First-principles data

1. cubic SrTiO3 (Pm-3m) with Mo on 3.7% of the Ti sites (6.2×10²⁰ cm⁻³), periodic array of neutral dopants, at the undoped r2SCAN lattice, site symmetry 4/mmm, no spin-orbit coupling: TASK on r²SCAN geometries (remark: not checked against measurements; another form is close in energy, and other methods may prefer it) magnetic moment per dopant 2 μB, magnetic moment on Mo 1.34 μB, magnetic moment on Mo's neighbors -0.05 μB
2. SiGe (F-43m) with 6.25% of the Si atoms replaced by Mn (1.5×10²¹ cm⁻³), non-SOC calculation, ordered alloy host at its undoped r2SCAN lattice constants, periodic neutral impurity array: HSE06 on r²SCAN geometries (remark: not checked against measurements; unreliable, as the coarse k-mesh may polarize the carriers falsely; its carriers are neither clearly free nor bound) magnetic moment per dopant 3 μB, magnetic moment on Mn 4.00 μB, magnetic moment on Mn's neighbors -0.57 μB